At the harmonic transition-state theory on optB88-vdW//rev-vdW-DF2 level, CH3C(CH)CHC(CH2)CH3(ads) → CH3C(CH)CHC(CH)CH3(ads) + H(ads) on the Ru(10-15) surface (remark: the same calculation in rev-vdW-DF2 missed its lab check on barriers) shows a log10 of the forward rate constant in s⁻¹ at 200 °C of 9.7, a log10 of the forward rate constant in s⁻¹ at 300 °C of 10.2, a log10 of the forward rate constant in s⁻¹ at 400 °C of 10.6 and a log10 of the reverse reaction rate per site in s⁻¹ at unit coverages and 300 °C of 6.5.